DFT results

Formula	Symmetry	Case	Method	Remark	Result
beta-Ga₂O₃	C2/m, No. 12	complex formed by N replacing O and an O vacancy (N_O–V_O), on the O site with 4 Ga neighbours at a mean 2.01 Å and the O site with 3 Ga neighbours at a mean 1.87 Å, net spin 1 μB at charge +2 and 0 μB at charge +1, in a metastable form at charge +1	DD-r²SCAN	such values missed their lab check	vertical transition energy for radiative electron capture, initial charge state +2 1.25 eV; vertical photoionization energy for electron emission from charge state +1 3.58 eV
rutile SnO₂	P4₂/mnm, No. 136	Sc replacing Sn (Sc_Sn), net spin 2 μB at charge +1 and 1 μB at charge 0	HSE06	such energies were too low in their lab check	vertical transition energy for radiative electron capture, initial charge state +1 1.26 eV; E_abs for hole photoemission to the valence band from q = +1 (vertical) 1.60 eV
4H-SiC	-	complex formed by B replacing C and a C vacancy (B_C–V_C), on the quasi-cubic site of C and the quasi-cubic site of C, net spin 0 μB at charge +1 and 1 μB at charge 0	DD-r²SCAN	such values missed their lab check	vertical transition energy for radiative electron capture, initial charge state +1 0.87 eV; vertical photoionization energy for electron emission from charge state 0 2.11 eV; Eem for hole capture at q = 0 (vertical, if radiative) 1.40 eV; E_abs for hole photoemission to the valence band from q = +1 (vertical) 2.63 eV
zinc-blende Si₀.₅Ge₀.₅	-	complex formed by C replacing Si and a Ge vacancy (C_Si–V_Ge), an ordered alloy, net spin 1 μB at charge -1 and 0 μB at charge -2	DD-r²SCAN	the same atoms are lower as another defect; such values missed their lab check	vertical transition energy for radiative electron capture, initial charge state -1 0.08 eV; vertical photoionization energy for electron emission from charge state -2 0.39 eV; Eem for hole capture at q = -2 (vertical, if radiative) 0.71 eV; E_abs for hole photoemission to the valence band from q = -1 (vertical) 1.01 eV
HfO₂	Pca2₁, No. 29	La replacing Hf (La_Hf), net spin 2 μB at charge +1 and 1 μB at charge 0, in a metastable form at charge 0	HSE06	the same atoms are lower as another defect; such energies were too low in their lab check	vertical transition energy for radiative electron capture, initial charge state +1 4.08 eV; E_abs for hole photoemission to the valence band from q = +1 (vertical) 2.01 eV
MgO	Fm-3m	Re on Mg's site, net spin 1 μB at charge +4 and 2 μB at charge +3	DD-r²SCAN	an unsure charge correction; such values missed their lab check	vertical transition energy for radiative electron capture, initial charge state +4 6.36 eV; E_abs for hole photoemission to the valence band from q = +4 (vertical) 2.26 eV
wurtzite AlN	P6₃mc, No. 186	complex formed by Be replacing Al and a N vacancy (Be_Al–V_N), net spin 0 μB at charge +2 and 1 μB at charge +1	HISS	such values missed their lab check	vertical transition energy for radiative electron capture, initial charge state +2 3.13 eV; vertical photoionization energy for electron emission from charge state +1 5.90 eV; Eem for hole capture at q = +1 (vertical, if radiative) 0.71 eV; E_abs for hole photoemission to the valence band from q = +2 (vertical) 3.49 eV
beta-Si₃N₄	P6₃/m, No. 176	complex formed by a N vacancy and a H interstitial (V_N–Hᵢ), on the N site with 3 Si neighbours at a mean 1.74 Å, net spin 1 μB at charge -1 and 0 μB at charge -2, in a metastable form at charge -2	r2SCAN	one charge is never the lowest (negative U); such energies were too low in their lab check	vertical transition energy for radiative electron capture, initial charge state -1 0.49 eV; vertical photoionization energy for electron emission from charge state -2 2.60 eV; Eem for hole capture at q = -2 (vertical, if radiative) 2.39 eV; E_abs for hole photoemission to the valence band from q = -1 (vertical) 4.50 eV
cubic Y₂O₃	-	Fe replacing Y (Fe_Y), on the Y site with 6 O neighbours at a mean 2.28 Å, net spin 3 μB at charge +2 and 4 μB at charge +1	HISS	such values missed their lab check	vertical transition energy for radiative electron capture, initial charge state +2 4.32 eV
zincite (ZnO)	-	Bi replacing Zn (Bi_Zn), net spin 1 μB at charge +2 and 0 μB at charge +1	HISS	such values missed their lab check	vertical transition energy for radiative electron capture, initial charge state +2 1.78 eV; vertical photoionization energy for electron emission from charge state +1 3.41 eV; E_abs for hole photoemission to the valence band from q = +2 (vertical) 1.68 eV
zinc-blende GaAs	-	complex formed by S replacing As and an As vacancy (S_As–V_As), net spin 0 μB at charge +2 and 1 μB at charge +1	r2SCAN	one charge is never the lowest (negative U); the pair isn't bound at some charges; such energies were too low in their lab check	vertical transition energy for radiative electron capture, initial charge state +2 0.15 eV; E_abs for hole photoemission to the valence band from q = +2 (vertical) 0.81 eV
bixbyite In₂O₃	Ia3̄, No. 206	Te replacing O (Te_O), net spin 1 μB at charge +3 and 0 μB at charge +2, in a metastable form at charge +2	HISS	it has rearranged away from the named sites; one charge is never the lowest (negative U); the host also self-traps holes; such values missed their lab check	Eem for hole capture at q = +2 (vertical, if radiative) 0.90 eV; E_abs for hole photoemission to the valence band from q = +3 (vertical) 3.33 eV
sinoite (Si₂N₂O)	-	Cr replacing Si (Cr_Si), net spin 1 μB at charge +1 and 2 μB at charge 0	HISS	such values missed their lab check	vertical transition energy for radiative electron capture, initial charge state +1 5.71 eV; E_abs for hole photoemission to the valence band from q = +1 (vertical) 1.72 eV
sapphire (Al₂O₃)	-	Te replacing O (Te_O), net spin 0 μB at charge +4 and 1 μB at charge +3	DD-r²SCAN	it has rearranged away from the named sites; one charge is never the lowest (negative U); an unsure charge correction; such values missed their lab check	vertical transition energy for radiative electron capture, initial charge state +4 4.03 eV; vertical photoionization energy for electron emission from charge state +3 7.39 eV; Eem for hole capture at q = +3 (vertical, if radiative) 2.76 eV; E_abs for hole photoemission to the valence band from q = +4 (vertical) 6.12 eV
wurtzite GaN	P63mc	Ca on Ga's site next to a vacancy of Ga, net spin 0 μB at charge 0 and 1 μB at charge -1	HSE06	such energies were too low in their lab check	vertical transition energy for radiative electron capture, initial charge state 0 0.49 eV; vertical photoionization energy for electron emission from charge state -1 2.46 eV; Eem for hole capture at q = -1 (vertical, if radiative) 0.75 eV; E_abs for hole photoemission to the valence band from q = 0 (vertical) 2.73 eV
zircon-type HfSiO₄	-	Sb replacing Hf (Sb_Hf), net spin 0 μB at charge +1 and 1 μB at charge 0	DD-r²SCAN	one charge is never the lowest (negative U); such values missed their lab check	vertical transition energy for radiative electron capture, initial charge state +1 2.96 eV; vertical photoionization energy for electron emission from charge state 0 5.85 eV; Eem for hole capture at q = 0 (vertical, if radiative) 2.73 eV; E_abs for hole photoemission to the valence band from q = +1 (vertical) 5.62 eV
rutile TiO₂	P4₂/mnm, No. 136	Os replacing Ti (Os_Ti), net spin 1 μB at charge +3 and 2 μB at charge +2	r2SCAN	depends on the cell's size; such energies were too low in their lab check	vertical transition energy for radiative electron capture, initial charge state +3 0.83 eV; vertical photoionization energy for electron emission from charge state +2 2.09 eV
baddeleyite (ZrO₂)	-	F replacing O (F_O), on the O site with 3 Zr neighbours at a mean 2.09 Å, net spin 0 μB at charge +1 and 1 μB at charge 0	HSE06	the host also self-traps holes; such energies were too low in their lab check	Eem for hole capture at q = 0 (vertical, if radiative) 4.26 eV
GaSb-I	-	Ga vacancy (V_Ga), net spin 2 μB at charge -1 and 1 μB at charge -2	HISS	the spin is unsure; such values missed their lab check	vertical transition energy for radiative electron capture, initial charge state -1 0.55 eV; vertical photoionization energy for electron emission from charge state -2 0.78 eV; Eem for hole capture at q = -2 (vertical, if radiative) 0.30 eV; E_abs for hole photoemission to the valence band from q = -1 (vertical) 0.53 eV
ceria (CeO2)	Fm-3m	Sc on Ce's site, net spin 2 μB at charge +1 and 1 μB at charge 0	r2SCAN	the same atoms are lower as another defect; such energies were too low in their lab check	vertical transition energy for radiative electron capture, initial charge state +1 1.08 eV; E_abs for hole photoemission to the valence band from q = +1 (vertical) 1.15 eV
diamond (C)	-	complex formed by interstitial C and a H interstitial (Cᵢ–Hᵢ), net spin 0 μB at charge +1 and 1 μB at charge 0	DD-r²SCAN	such values missed their lab check	vertical transition energy for radiative electron capture, initial charge state +1 4.37 eV; vertical photoionization energy for electron emission from charge state 0 4.60 eV; Eem for hole capture at q = 0 (vertical, if radiative) 0.99 eV; E_abs for hole photoemission to the valence band from q = +1 (vertical) 1.21 eV
diamond-cubic Ge	-	complex formed by N on a lattice site and an O interstitial (N_Ge–Oᵢ), net spin 1 μB at charge 0 and 0 μB at charge -1	HISS	such values missed their lab check	vertical transition energy for radiative electron capture, initial charge state 0 0.13 eV; vertical photoionization energy for electron emission from charge state -1 0.88 eV; Eem for hole capture at q = -1 (vertical, if radiative) 0.18 eV; E_abs for hole photoemission to the valence band from q = 0 (vertical) 0.93 eV
A-La₂O₃	-	Ti replacing La (Ti_La), net spin 0 μB at charge -1 and 1 μB at charge -2	r2SCAN	the spin is unsure; a lower electronic state was found; the host also self-traps holes; such energies were too low in their lab check	Eem for hole capture at q = -2 (vertical, if radiative) 3.21 eV
alpha-quartz SiO₂	-	complex formed by Zr replacing Si and a H interstitial (Zr_Si–Hᵢ), net spin 1 μB at charge 0 and 0 μB at charge -1, in a metastable form at charge 0	HISS	one charge is never the lowest (negative U); such values missed their lab check	vertical transition energy for radiative electron capture, initial charge state 0 0.95 eV; vertical photoionization energy for electron emission from charge state -1 6.61 eV; Eem for hole capture at q = -1 (vertical, if radiative) 2.36 eV; E_abs for hole photoemission to the valence band from q = 0 (vertical) 8.02 eV